Relaxed structures from a DFT study of P at the coincidence interface of Cu(111) with Ti(0001)

They can include metastable forms and reference structures, such as a clean host or a free molecule. Learned potentials proposed many of the starting structures, and made any amorphous part.

A periodic cell (Cu83PTi36), relaxed in r2SCAN with the first 21 atoms held:
120
Lattice="7.5846 4.379 0 -7.5846 4.379 0 0 0 23.9018" pbc="T T T"
Ti -0.795 1.485 19.975
Ti -3.324 2.944 19.976
Ti 1.733 2.944 19.976
Ti -5.852 4.404 19.991
Ti -0.795 4.404 19.991
Ti 4.261 4.404 19.991
Ti -3.324 5.864 19.975
Ti 1.733 5.864 19.975
Ti -0.795 7.323 19.976
Cu -2.06 2.221 22.222
Cu 0.474 2.211 22.222
Cu 2.997 2.221 22.222
Cu -3.33 4.401 22.222
Cu 1.727 4.401 22.222
Cu 6.783 4.401 22.222
Cu -2.054 6.59 22.222
Cu 0.469 6.6 22.222
Cu 3.002 6.59 22.222
Cu -5.852 4.404 22.43
Cu -0.795 4.404 22.43
Cu 4.261 4.404 22.43
Cu -0.792 1.486 0.443
Cu -3.321 5.865 0.443
Cu 1.737 5.865 0.443
Cu 1.736 1.506 0.486
Cu -4.568 3.666 0.486
Cu -2.073 3.666 0.484
Cu 0.488 3.666 0.483
Cu 2.983 3.667 0.487
Cu 5.545 3.666 0.486
Cu -0.792 5.885 0.485
Cu 4.263 5.884 0.486
Cu 0.454 8.045 0.486
Cu 0.473 0.759 2.534
Cu -0.788 2.945 2.529
Cu 4.268 2.943 2.529
Cu -4.578 5.137 2.536
Cu -2.055 5.138 2.533
Cu 0.477 5.139 2.532
Cu 3 5.136 2.537
Cu 5.533 5.139 2.534
Cu 1.739 7.322 2.529
Cu -3.317 2.948 2.552
Cu 1.739 2.947 2.552
Cu -0.79 7.328 2.556
Cu -2.047 2.218 4.602
Cu 0.477 2.218 4.603
Cu 3.011 2.217 4.6
Cu -5.839 4.404 4.596
Cu -3.308 4.41 4.607
Cu -0.784 4.409 4.595
Cu 1.739 4.408 4.609
Cu 4.268 4.404 4.594
Cu 6.8 4.416 4.609
Cu -2.054 6.6 4.601
Cu 0.481 6.599 4.601
Cu 3.002 6.596 4.596
Cu 1.761 1.479 6.647
Cu -0.786 5.891 6.648
Cu 4.252 5.859 6.645
Cu -0.781 1.495 6.679
Cu -4.564 3.677 6.661
Cu -2.04 3.676 6.661
Cu 0.481 3.684 6.664
Cu 3.007 3.667 6.665
Cu 5.538 3.694 6.663
Cu -3.299 5.866 6.675
Cu 1.74 5.868 6.671
Cu 0.487 8.065 6.664
Cu 0.482 0.739 8.743
Cu -3.317 2.948 8.723
Cu 1.733 2.948 8.737
P -0.735 2.954 8.722
Cu 4.299 2.953 8.727
Cu -2.041 5.105 8.74
Cu 3.004 5.112 8.728
Cu -4.585 5.157 8.73
Cu 0.464 5.154 8.735
Cu 5.518 5.157 8.736
Cu -0.781 7.332 8.725
Cu 1.771 7.336 8.725
Cu 0.546 2.131 10.844
Cu -1.971 2.333 10.789
Cu 3.06 2.328 10.803
Cu -3.439 4.423 10.83
Cu 1.662 4.437 10.829
Cu 6.683 4.392 10.831
Cu -1.99 6.503 10.805
Cu 3.085 6.521 10.8
Cu 0.537 6.692 10.797
Cu -5.852 4.408 10.88
Cu -0.766 4.418 10.908
Cu 4.274 4.418 10.876
Ti -2.507 1.449 13.068
Ti -5.036 2.982 13.09
Ti 0.02 2.99 13.122
Ti 5.076 2.988 13.094
Ti -7.496 4.408 13.099
Ti -2.44 4.41 13.102
Ti 2.618 4.396 13.111
Ti -5.04 5.828 13.083
Ti 0.022 5.832 13.082
Ti -0.81 1.486 15.317
Ti -3.322 2.94 15.311
Ti 1.736 2.938 15.326
Ti -3.338 5.871 15.316
Ti 1.721 5.869 15.315
Ti -0.798 7.32 15.317
Ti -5.852 4.413 15.357
Ti -0.799 4.422 15.366
Ti 4.263 4.417 15.361
Ti -2.484 1.477 17.747
Ti -5.011 2.951 17.745
Ti 0.044 2.952 17.748
Ti 5.1 2.951 17.745
Ti -7.525 4.403 17.747
Ti -2.47 4.403 17.746
Ti 2.587 4.404 17.747
Ti -5.012 5.854 17.75
Ti 0.044 5.856 17.748

A slab (Cu84PTi36, net moment 8 μB), relaxed in r2SCAN with the first 21 atoms held:
121
Lattice="7.5846 4.379 0 -7.5846 4.379 0 0 0 34.55" pbc="T T F"
Ti -0.796 1.485 13.37
Ti -3.325 2.944 13.371
Ti 1.732 2.944 13.371
Ti -5.853 4.404 13.387
Ti -0.796 4.404 13.387
Ti 4.26 4.404 13.387
Ti -3.324 5.863 13.37
Ti 1.732 5.863 13.37
Ti -0.796 7.323 13.371
Cu -2.06 2.221 15.617
Cu 0.474 2.211 15.617
Cu 2.997 2.221 15.617
Cu -3.33 4.401 15.617
Cu 1.726 4.401 15.617
Cu 6.783 4.401 15.617
Cu -2.054 6.59 15.617
Cu 0.468 6.6 15.617
Cu 3.002 6.59 15.617
Cu -5.853 4.404 15.825
Cu -0.796 4.404 15.825
Cu 4.26 4.404 15.825
P 0.087 7.323 4.872
Ti -2.237 7.319 6.238
Ti 2.363 7.319 6.277
Ti -2.533 1.527 6.548
Ti 2.625 1.532 6.546
Ti 0.033 2.939 6.47
Ti -2.538 4.357 6.547
Ti 2.621 4.353 6.547
Ti 0.006 0.149 6.647
Ti 0.008 5.737 6.644
Ti 4.337 4.316 8.647
Ti -3.248 5.947 8.649
Ti -3.446 2.942 8.678
Ti 1.656 2.941 8.702
Ti -5.789 4.375 8.704
Ti 1.794 5.888 8.707
Ti -0.835 1.567 8.774
Ti -0.833 4.318 8.767
Ti -0.808 7.321 8.762
Ti -2.508 1.471 11.145
Ti -5.039 2.958 11.137
Ti 5.104 2.958 11.125
Ti -7.51 4.415 11.144
Ti -2.478 4.399 11.144
Ti 2.605 4.398 11.146
Ti -5.005 5.848 11.147
Ti 0.047 5.834 11.146
Ti 0.046 2.959 11.169
Cu -0.792 1.486 17.743
Cu -3.32 5.865 17.743
Cu 1.736 5.865 17.743
Cu 1.736 1.505 17.785
Cu -4.569 3.666 17.784
Cu -2.073 3.666 17.786
Cu 0.487 3.666 17.784
Cu 2.983 3.666 17.786
Cu 5.544 3.666 17.784
Cu -0.792 5.884 17.785
Cu 4.264 5.884 17.784
Cu 0.455 8.045 17.786
Cu 0.47 0.758 19.836
Cu -0.792 2.943 19.836
Cu 4.264 2.943 19.836
Cu -4.583 5.137 19.836
Cu -2.058 5.137 19.836
Cu 0.474 5.137 19.836
Cu 2.998 5.137 19.836
Cu 5.53 5.137 19.835
Cu 1.736 7.322 19.836
Cu -3.321 2.946 19.853
Cu 1.736 2.946 19.853
Cu -0.793 7.325 19.853
Cu -2.056 2.215 21.907
Cu 0.47 2.215 21.907
Cu 3.001 2.215 21.907
Cu -5.849 4.405 21.902
Cu -3.321 4.407 21.907
Cu -0.793 4.405 21.902
Cu 1.735 4.407 21.907
Cu 4.263 4.405 21.902
Cu 6.792 4.407 21.907
Cu -2.058 6.594 21.907
Cu 0.472 6.594 21.907
Cu 2.998 6.594 21.907
Cu -0.79 1.488 23.973
Cu 1.738 1.487 23.971
Cu -4.583 3.677 23.971
Cu -2.054 3.677 23.971
Cu 0.474 3.678 23.971
Cu 3.002 3.677 23.971
Cu 5.53 3.677 23.971
Cu -3.318 5.867 23.973
Cu -0.79 5.866 23.971
Cu 1.738 5.867 23.973
Cu 4.266 5.866 23.971
Cu 0.474 8.056 23.971
Cu 0.477 0.759 26.03
Cu -3.316 2.949 26.03
Cu -0.787 2.949 26.03
Cu 1.741 2.949 26.03
Cu 4.269 2.949 26.03
Cu -4.579 5.139 26.03
Cu -2.051 5.138 26.03
Cu 0.477 5.139 26.03
Cu 3.005 5.138 26.03
Cu 5.533 5.139 26.03
Cu -0.787 7.328 26.03
Cu 1.741 7.328 26.03
Cu -2.052 2.219 28.072
Cu 0.477 2.219 28.072
Cu 3.005 2.219 28.072
Cu -5.844 4.409 28.072
Cu -3.316 4.409 28.072
Cu -0.787 4.409 28.072
Cu 1.741 4.409 28.072
Cu 4.269 4.409 28.072
Cu 6.797 4.409 28.072
Cu -2.052 6.598 28.072
Cu 0.477 6.598 28.072
Cu 3.005 6.598 28.072

A slab (Cu84PTi36, net moment 7.9 μB), relaxed in r2SCAN with the first 21 atoms held:
121
Lattice="7.5846 4.379 0 -7.5846 4.379 0 0 0 34.55" pbc="T T F"
Ti -0.796 1.485 13.37
Ti -3.325 2.944 13.371
Ti 1.732 2.944 13.371
Ti -5.853 4.404 13.387
Ti -0.796 4.404 13.387
Ti 4.26 4.404 13.387
Ti -3.324 5.863 13.37
Ti 1.732 5.863 13.37
Ti -0.796 7.323 13.371
Cu -2.06 2.221 15.617
Cu 0.474 2.211 15.617
Cu 2.997 2.221 15.617
Cu -3.33 4.401 15.617
Cu 1.726 4.401 15.617
Cu 6.783 4.401 15.617
Cu -2.054 6.59 15.617
Cu 0.468 6.6 15.617
Cu 3.002 6.59 15.617
Cu -5.853 4.404 15.825
Cu -0.796 4.404 15.825
Cu 4.26 4.404 15.825
P 1.292 2.178 4.874
Ti 2.45 4.197 6.24
Ti 0.15 0.21 6.277
Ti -2.548 1.472 6.549
Ti -4.991 2.881 6.543
Ti -2.477 4.42 6.47
Ti 0.036 5.938 6.548
Ti -2.417 7.347 6.546
Ti -0.043 3.042 6.642
Ti -4.881 5.839 6.648
Ti 4.148 4.38 8.647
Ti 1.77 5.758 8.648
Ti -0.803 1.421 8.707
Ti -3.29 3.014 8.703
Ti -5.909 4.362 8.704
Ti -0.739 7.431 8.679
Ti 1.736 2.958 8.762
Ti -0.85 4.478 8.767
Ti -3.231 5.857 8.773
Ti 0.076 0.043 11.138
Ti -2.498 1.461 11.146
Ti -5.024 2.948 11.147
Ti 0.022 2.958 11.145
Ti 5.106 2.973 11.144
Ti 2.589 4.397 11.125
Ti -5.011 5.834 11.144
Ti 0.044 5.863 11.144
Ti -2.466 4.397 11.169
Cu -0.792 1.487 17.744
Cu -3.32 5.865 17.743
Cu 1.736 5.865 17.743
Cu 1.736 1.506 17.785
Cu -4.569 3.666 17.784
Cu -2.073 3.666 17.786
Cu 0.488 3.666 17.785
Cu 2.983 3.667 17.786
Cu 5.544 3.666 17.784
Cu -0.792 5.884 17.785
Cu 4.264 5.885 17.784
Cu 0.455 8.045 17.786
Cu 0.47 0.758 19.836
Cu -0.792 2.943 19.836
Cu 4.265 2.943 19.836
Cu -4.583 5.137 19.836
Cu -2.058 5.137 19.836
Cu 0.474 5.137 19.836
Cu 2.998 5.137 19.836
Cu 5.53 5.137 19.835
Cu 1.736 7.322 19.836
Cu -3.321 2.947 19.853
Cu 1.736 2.947 19.854
Cu -0.792 7.326 19.853
Cu -2.056 2.215 21.907
Cu 0.47 2.216 21.906
Cu 3.001 2.216 21.907
Cu -5.849 4.405 21.902
Cu -3.321 4.407 21.907
Cu -0.793 4.405 21.902
Cu 1.735 4.407 21.907
Cu 4.264 4.405 21.902
Cu 6.792 4.407 21.907
Cu -2.058 6.595 21.906
Cu 0.473 6.594 21.907
Cu 2.998 6.595 21.906
Cu -0.79 1.488 23.973
Cu 1.738 1.488 23.971
Cu -4.582 3.678 23.971
Cu -2.054 3.677 23.971
Cu 0.474 3.678 23.971
Cu 3.002 3.677 23.971
Cu 5.53 3.678 23.971
Cu -3.318 5.867 23.973
Cu -0.79 5.867 23.971
Cu 1.738 5.867 23.973
Cu 4.266 5.867 23.971
Cu 0.474 8.056 23.971
Cu 0.477 0.76 26.03
Cu -3.315 2.949 26.03
Cu -0.787 2.949 26.03
Cu 1.741 2.949 26.03
Cu 4.269 2.949 26.03
Cu -4.579 5.139 26.03
Cu -2.051 5.139 26.03
Cu 0.477 5.139 26.03
Cu 3.005 5.139 26.03
Cu 5.533 5.139 26.03
Cu -0.787 7.328 26.03
Cu 1.741 7.328 26.03
Cu -2.051 2.219 28.072
Cu 0.477 2.219 28.072
Cu 3.005 2.219 28.072
Cu -5.844 4.409 28.072
Cu -3.315 4.409 28.072
Cu -0.787 4.409 28.072
Cu 1.741 4.409 28.072
Cu 4.269 4.409 28.072
Cu 6.797 4.409 28.072
Cu -2.051 6.598 28.072
Cu 0.477 6.598 28.072
Cu 3.005 6.598 28.072

A slab (Cu83PTi36, net moment 9.8 μB), relaxed in r2SCAN with the first 21 atoms held:
120
Lattice="7.5846 4.379 0 -7.5846 4.379 0 0 0 34.55" pbc="T T F"
Ti -0.796 1.485 13.37
Ti -3.325 2.944 13.371
Ti 1.732 2.944 13.371
Ti -5.853 4.404 13.387
Ti -0.796 4.404 13.387
Ti 4.26 4.404 13.387
Ti -3.324 5.863 13.37
Ti 1.732 5.863 13.37
Ti -0.796 7.323 13.371
Cu -2.06 2.221 15.617
Cu 0.474 2.211 15.617
Cu 2.997 2.221 15.617
Cu -3.33 4.401 15.617
Cu 1.726 4.401 15.617
Cu 6.783 4.401 15.617
Cu -2.054 6.59 15.617
Cu 0.468 6.6 15.617
Cu 3.002 6.59 15.617
Cu -5.853 4.404 15.825
Cu -0.796 4.404 15.825
Cu 4.26 4.404 15.825
Ti 0.043 0.033 6.497
Ti -2.48 1.495 6.495
Ti 2.576 1.495 6.496
Ti -5.009 2.949 6.493
Ti 0.048 2.949 6.493
Ti 5.104 2.948 6.492
Ti -2.486 4.411 6.497
Ti 2.571 4.412 6.497
Ti 0.048 5.874 6.496
Ti -0.796 1.493 8.697
Ti -3.327 2.95 8.696
Ti 1.73 2.95 8.696
Ti -5.852 4.409 8.691
Ti -0.795 4.409 8.69
Ti 4.261 4.409 8.69
Ti -3.324 5.872 8.697
Ti 1.732 5.871 8.697
Ti -0.798 7.329 8.696
Ti -2.492 1.471 11.146
Ti -5.019 2.963 11.146
Ti 0.038 2.963 11.145
Ti 5.094 2.963 11.145
Ti -7.52 4.406 11.146
Ti -2.463 4.405 11.145
Ti 2.593 4.405 11.145
Ti -5.02 5.85 11.146
Ti 0.036 5.85 11.146
Cu -0.795 1.487 17.744
Cu -3.319 5.866 17.744
Cu 1.735 5.862 17.744
Cu 1.736 1.506 17.785
Cu -4.568 3.665 17.785
Cu -2.074 3.667 17.785
Cu 0.486 3.665 17.784
Cu 2.983 3.665 17.785
Cu 5.544 3.667 17.784
Cu -0.791 5.884 17.784
Cu 4.262 5.884 17.784
Cu 0.454 8.045 17.786
Cu 0.467 0.759 19.831
Cu -0.795 2.945 19.837
Cu 4.267 2.945 19.837
Cu -4.58 5.139 19.831
Cu -2.055 5.138 19.837
Cu 0.473 5.133 19.838
Cu 2.998 5.133 19.837
Cu 5.527 5.138 19.838
Cu 1.736 7.319 19.83
Cu -3.32 2.946 19.854
Cu 1.735 2.947 19.854
Cu -0.794 7.325 19.854
Cu -2.051 2.218 21.914
Cu 0.471 2.22 21.902
Cu 3.007 2.219 21.903
Cu -5.845 4.408 21.885
Cu -3.315 4.411 21.903
Cu -0.789 4.408 21.907
Cu 1.739 4.41 21.914
Cu 4.268 4.407 21.907
Cu 6.793 4.411 21.903
Cu -2.055 6.596 21.914
Cu 0.476 6.594 21.903
Cu 3.002 6.593 21.902
Cu -0.785 1.484 23.983
Cu 1.737 1.49 23.952
Cu -4.58 3.676 23.951
Cu -2.05 3.676 23.975
Cu 0.472 3.68 23.975
Cu 3.003 3.682 23.976
Cu 5.526 3.678 23.976
Cu -3.323 5.864 23.982
Cu -0.792 5.863 23.976
Cu 1.737 5.873 23.983
Cu 4.267 5.864 23.975
Cu 0.472 8.055 23.953
Cu 0.492 0.751 26.024
Cu -3.305 2.941 26.018
Cu -0.775 2.943 26.042
Cu 4.254 2.941 26.041
Cu 1.739 2.962 26.018
Cu -4.597 5.129 26.02
Cu -2.066 5.129 26.041
Cu 5.545 5.128 26.041
Cu 0.473 5.154 26.041
Cu 3.005 5.152 26.042
Cu -0.8 7.321 26.018
Cu 1.741 7.345 26.024
Cu -2.053 2.22 28.065
Cu 0.488 2.203 28.091
Cu 2.989 2.201 28.088
P -5.845 4.409 28.087
Cu -3.34 4.404 28.088
Cu -0.789 4.409 28.079
Cu 1.74 4.407 28.066
Cu 4.268 4.408 28.079
Cu 6.818 4.407 28.09
Cu -2.052 6.598 28.064
Cu 0.485 6.618 28.09
Cu 2.997 6.616 28.09

A slab (Cu83PTi36, net moment 8 μB), relaxed in r2SCAN with the first 21 atoms held:
120
Lattice="7.5846 4.379 0 -7.5846 4.379 0 0 0 34.55" pbc="T T F"
Ti -0.796 1.485 13.37
Ti -3.325 2.944 13.371
Ti 1.732 2.944 13.371
Ti -5.853 4.404 13.387
Ti -0.796 4.404 13.387
Ti 4.26 4.404 13.387
Ti -3.324 5.863 13.37
Ti 1.732 5.863 13.37
Ti -0.796 7.323 13.371
Cu -2.06 2.221 15.617
Cu 0.474 2.211 15.617
Cu 2.997 2.221 15.617
Cu -3.33 4.401 15.617
Cu 1.726 4.401 15.617
Cu 6.783 4.401 15.617
Cu -2.054 6.59 15.617
Cu 0.468 6.6 15.617
Cu 3.002 6.59 15.617
Cu -5.853 4.404 15.825
Cu -0.796 4.404 15.825
Cu 4.26 4.404 15.825
P -6.293 3.644 4.876
Ti -5.13 5.657 6.234
Ti 0.155 6.053 6.279
Ti -2.473 1.501 6.471
Ti 5.037 2.925 6.545
Ti 0.037 3.01 6.547
Ti 2.59 4.338 6.546
Ti -2.42 4.43 6.549
Ti -0.048 0.125 6.646
Ti -4.877 2.913 6.644
Ti 1.768 2.835 8.649
Ti -3.438 5.842 8.649
Ti -0.735 4.51 8.675
Ti 4.299 4.47 8.697
Ti 1.678 5.825 8.707
Ti -0.806 7.257 8.707
Ti -0.851 1.562 8.775
Ti -3.233 2.935 8.775
Ti -5.847 4.414 8.755
Ti -5.013 2.946 11.145
Ti 5.086 2.949 11.146
Ti 0.046 2.975 11.144
Ti -7.534 4.399 11.145
Ti -2.453 4.415 11.144
Ti 2.589 4.389 11.146
Ti -5.023 5.84 11.126
Ti 0.048 5.866 11.137
Ti -2.495 1.461 11.169
Cu -0.792 1.486 17.743
Cu -3.321 5.865 17.744
Cu 1.736 5.865 17.744
Cu 1.735 1.505 17.785
Cu -4.569 3.666 17.785
Cu -2.073 3.666 17.785
Cu 0.488 3.666 17.783
Cu 2.982 3.667 17.785
Cu 5.543 3.665 17.784
Cu -0.794 5.884 17.784
Cu 4.264 5.884 17.783
Cu 0.454 8.045 17.786
Cu 0.47 0.757 19.838
Cu -0.79 2.943 19.835
Cu 4.263 2.943 19.835
Cu -4.584 5.136 19.838
Cu -2.059 5.136 19.835
Cu 0.473 5.138 19.835
Cu 2.999 5.138 19.835
Cu 5.531 5.136 19.835
Cu 1.736 7.323 19.838
Cu -3.32 2.946 19.854
Cu 1.736 2.947 19.854
Cu -0.793 7.325 19.853
Cu -2.053 2.214 21.903
Cu 0.472 2.216 21.908
Cu 2.999 2.215 21.908
Cu -5.849 4.405 21.909
Cu -3.322 4.406 21.908
Cu -0.793 4.406 21.899
Cu 1.735 4.41 21.903
Cu 4.264 4.405 21.899
Cu 6.793 4.405 21.908
Cu -2.061 6.593 21.903
Cu 0.471 6.596 21.908
Cu 2.999 6.596 21.908
Cu -0.782 1.484 23.971
Cu 1.739 1.486 23.98
Cu -4.583 3.679 23.98
Cu -2.051 3.674 23.965
Cu 0.478 3.68 23.966
Cu 3.001 3.681 23.965
Cu 5.531 3.674 23.966
Cu -3.323 5.864 23.972
Cu -0.792 5.868 23.966
Cu 1.74 5.875 23.971
Cu 4.271 5.869 23.966
Cu 0.478 8.059 23.98
Cu -0.786 2.946 26.016
Cu 1.741 2.939 26.026
Cu 4.269 2.946 26.016
Cu -3.323 2.954 26.026
Cu -2.053 5.14 26.016
Cu 0.479 5.141 26.016
Cu 3.003 5.14 26.016
Cu 5.537 5.139 26.016
Cu -0.778 7.333 26.026
Cu 0.498 0.748 26.065
Cu -4.599 5.127 26.065
Cu 1.742 7.351 26.065
Cu 0.466 2.241 28.039
Cu 3.016 2.242 28.037
Cu -3.29 4.406 28.037
Cu 6.773 4.408 28.037
Cu 0.464 6.577 28.037
Cu 3.019 6.577 28.039
Cu -2.048 2.218 28.066
Cu -0.787 4.408 28.072
Cu 1.741 4.412 28.066
Cu 4.269 4.409 28.072
Cu -2.054 6.596 28.065
